{"compound": "β-Si3N4(0001) surface terminated with 6.0 OH nm⁻² and 6.0 NH nm⁻²", "system": "reaction MoO2Br2 → MoO2Br2(HO)* (in which the surface's Si-O bond parts, with what it took from the surface in brackets), 1.50 nm² cell", "method": "HSE06-D3(BJ)//r2SCAN+rVV10", "remark": "r2SCAN+rVV10 missed its lab check on barriers; the slab has a lower form", "surface reaction barrier starting from the adsorbed state [eV]": 1.63, "energy of the transition state with respect to the separated reactants [eV]": 0.72}
{"compound": "MoOBr2 adsorbed on Mo(110) precovered with 8.0 O per nm²", "system": "1.12 nm² cell", "method": "rev-vdW-DF2", "adsorbate net charge from Bader charge analysis [e]": -0.94, "adsorption-induced work function shift Δφ [eV]": -0.13, "highest harmonic vibrational frequency of the adsorbate [cm-1]": 710}
{"compound": "AlSb", "space_group": "F-43m", "system": "O on Sb's site, charge -1, O relaxed off the site, no free-carrier scattering", "method": "r2SCAN + T-matrix and Boltzmann transport", "remark": "this method missed its lab check on dopants that give free carriers; the defect's scattering is probably a little low", "lattice thermal conductivity (LTC) with 1 × 10^17 defects/cm^3 at T = 300 K [W/(m K)]": 62.1, "lattice thermal conductivity (LTC) with 1 × 10^18 defects/cm^3 at T = 300 K [W/(m K)]": 56.7, "lattice thermal conductivity at 300 K for a defect concentration of 1 × 10¹⁹ cm⁻³ [W/(m K)]": 34.7, "lattice thermal conductivity at 300 K for a defect concentration of 1 × 10²⁰ cm⁻³ [W/(m K)]": 11.2}
{"compound": "Σ33 (225)[1-10] symmetric tilt grain boundary in diamond-cubic Si", "method": "HSE06", "remark": "not checked against measurements", "excess energy of the grain boundary per unit area [J m⁻²]": 0.764}
{"compound": "titanium aluminide", "space_group": "P4/mmm", "system": "indices of the four-atom cell", "method": "r²SCAN", "remark": "not checked against measurements", "area-normalized bulk ballistic conductance G_bal/A along [1-10] at 300 K [×10¹⁵ S/m²]": 0.841}
{"compound": "the reaction AlCl2* + CuI* → AlCl2I* + Cu* on Al-terminated θ-CuAl2(001)", "method": "harmonic transition-state theory on r2SCAN+rVV10//rev-vdW-DF2", "remark": "the same calculation in rev-vdW-DF2 missed its lab check on barriers; the surface itself rearranges; the saddle is only one stage's, and another may be higher; DFT didn't follow the whole path", "300 °C reverse rate constant per site at unit coverages, log10(k/s⁻¹)": 7.8}
{"compound": "reaction [HfCl(OH)3(H2O)2] + Cl⁻ + H⁺ ⇌ [HfCl2(OH)2(H2O)2] + H2O in aqueous solution", "method": "ωB97M-V/C-PCM//B3LYP-D4 with no outer waters and a literature proton hydration energy", "remark": "not checked against measurements, and ωB97M-V/SMD's mean absolute error on binding constants is 8.1 log units", "base-10 logarithm of the equilibrium constant at 25 °C": 3.2}
{"compound": "gas-phase protolysis Rh(Me-amd)(CO)2 + HI → RhI(CO)2 + HMe-amd", "system": "HMe-amd: N,N'-dimethylacetamidine, Me-amd: N,N'-dimethylacetamidinate", "method": "ωB97M-V//ωB97X-D3(BJ)", "remark": "this method missed its lab check on transition metals' reaction enthalpies", "ΔH_rxn at 298 K [kJ/mol]": 15.9, "ΔG_rxn (100 °C, 1 bar) [kJ/mol]": -0.2, "ΔG_rxn (200 °C, 1 bar) [kJ/mol]": -5.2, "ΔG_rxn (300 °C, 1 bar) [kJ/mol]": -10.2, "ΔG_rxn (400 °C, 1 bar) [kJ/mol]": -15.1}
{"compound": "(K, Ta) co-doped Ruddlesden-Popper Sr3Ti2O7 (2 K on Sr sites and 2 Ta on Ti sites per 2 formula units)", "system": "lowest arrangement found, stress-free, space group C2, the ideal Ruddlesden-Popper cell's axes a ≤ b", "method": "r2SCAN+rVV10", "remark": "not checked against measurements; includes local shifts around the defects", "mean polar displacement Δ_Ti along a [Å]": 0.000, "polar displacement parallel to b averaged over titanium sites [Å]": 0.000, "polar displacement parallel to c averaged over titanium sites [Å]": 0.115, "ionic polarization P_ion (nominal charges) [μC cm⁻²]": 11.4}
{"compound": "In-Zn-O in the amorphous phase (In:Zn at. ratio 1:3)", "system": "Zn atom (neighbours O at 1.97, 1.98 and 2.03 Å; H at 1.68 Å; nearest metal Zn at 2.91 Å; 1.68 Å from the defect) at an O vacancy holding one H (charge +1; as H on metal; the missing O was bonded to 1 In and 3 Zn; nearest metals Zn at 2.0 Å, Zn at 2.0 Å, In at 2.4 Å, Zn at 2.4 Å and Zn at 3.2 Å)", "method": "HSE06 ΔSCF on r2SCAN geometries", "remark": "not checked against measurements; a learned potential made the glass; without the cell's charged background, about 0.2 eV higher per unit of positive charge", "Zn 2p XPS binding energy shift vs. the mean over Zn atoms in the defect-free film [eV]": 0.41}
{"compound": "the reaction Ti(HBr)(NH2)Br3* → Ti(NH2)Br3* + HBr* on N/Ti-terminated TiN(100)", "method": "harmonic transition-state theory on rev-vdW-DF2", "remark": "this method missed its lab check on barriers; a bond is so stretched that an adsorbate may be little more than its pieces; freeing the products takes more than this barrier; only an estimate, as no saddle converged; a reactant or product has no intact minimum", "base-10 logarithm of the forward reaction rate constant in s⁻¹ at 200 °C": 11.6, "base-10 logarithm of the forward reaction rate constant in s⁻¹ at 300 °C": 11.7, "base-10 logarithm of the forward reaction rate constant in s⁻¹ at 400 °C": 11.7}
{"compound": "gas-phase reaction Pd(PMe3)4 → Pd(PMe3)3 + PMe3", "method": "a collision-limit estimate on ωB97M-V//PBE0-D3(BJ)", "remark": "not checked against measurements; at the collision or kT/h limit", "log10 k∞ (s⁻¹), upper bound, 300 °C": 13.1}
{"compound": "pristine Ru(0001)", "system": "Si atom (bonded to 2 N and 2 C) of intact adsorbed SiMe2(NMe2)2, coverage 0.99 per nm²", "method": "r2SCAN on r2SCAN+rVV10 geometries", "remark": "the hole is probably overscreened in this small cell", "net Bader charge of the core-ionized silicon atom, core-hole charge included [e]": 2.30, "adsorbate Bader electron gain in the core-hole state (overstates charge transfer)": 0.52}
{"compound": "N on O's site with added H near the interface of amorphous Al2O3 on bixbyite In2O3(001)", "system": "0.1 Å into the bixbyite In2O3 from interface 1", "method": "r²SCAN", "remark": "one site in one model; not checked against measurements", "energy required to remove the H atom to a free neutral atom at fixed defect charge 0 [eV]": 4.74, "energy released on binding a free H atom with the Fermi level in the middle of the band gap of bixbyite In2O3 [eV]": 4.74, "energy gain on capture of a neutral H atom from vacuum (Fermi level at the CBM of In2O3 in the bixbyite structure, positive if exothermic) [eV]": 4.30}
{"compound": "4H-silicon carbide", "space_group": "P6_3mc", "system": "Ge_{C}, 4H polytype, hexagonal (h) C site, charge +2, 2 unpaired electrons, no free-carrier scattering, 1e20 defects/cm³", "method": "HSE06 (partly with r2SCAN force constants) + T-matrix and Boltzmann transport", "remark": "the same calculation in r2SCAN missed its lab check on dopants that give free carriers; the defect's scattering is probably a little low; leaves out scattering by the defect's spin or reorientation; rough, as its electronic state depends on the k-points; the force constants are rough", "mean defect-induced phonon scattering rate at 2 THz [ns⁻¹]": 440, "mean defect-induced phonon scattering rate at 3 THz [ns⁻¹]": 120, "mean defect-induced phonon scattering rate at 4 THz [ns⁻¹]": 220, "mean defect-induced phonon scattering rate at 6 THz [ns⁻¹]": 240, "mean defect-induced phonon scattering rate at 8 THz [ns⁻¹]": 190, "mean defect-induced phonon scattering rate at 12 THz [ns⁻¹]": 150}
{"compound": "amorphous In-Ga-Zn oxide (In:Ga:Zn = 5:1:3)", "system": "O atom (bonded to 1 In, 1 Ga and 2 Zn; 3.62 Å from the defect) at an O vacancy holding two H (charge 0; as two H on metals; the missing O was bonded to 3 In and 1 Zn; nearest metals In at 2.0 Å, In at 2.5 Å, Zn at 2.5 Å, In at 2.7 Å and In at 2.8 Å)", "method": "r²SCAN", "remark": "not checked against measurements; a learned potential made the glass; includes a lasting rearrangement of the glass; with the core hole its sign may differ", "ΔEB(O 1s, initial state) with respect to the pristine-film O average [eV]": 0.24, "initial-state O 1s core-level shift (CLS) from the same atom's binding energy in the pristine structure [eV]": 0.46}